## ζ-Ti<sub>4</sub>N<sub>3</sub>
rev-vdW-DF2 results
density of states within about 0.2 eV of the Fermi level: 0.583 states/eV per atom

## SrCuGa3 (I4mm)
MACE-MPA-0 (machine-learned potential) results
lowest optical phonon at the zone centre (negative if imaginary): 78.30 cm⁻¹

## SnH<sub>4</sub> (tin tetrahydride) (No. 15)
r2SCAN+D3(BJ)-ATM results
volume: 15 Å³/atom

## Zr3TiS8 (R-3m)
HSE06 results
theoretical band gap: 0.8 eV